Computed values

We ran DFT (r2SCAN) on Sr2Au15In2 (space group R-3m) and found that its Im ε_inter at ħω = 3 eV is 8.5 and its Im ε_inter at ħω = 5 eV is 4.7.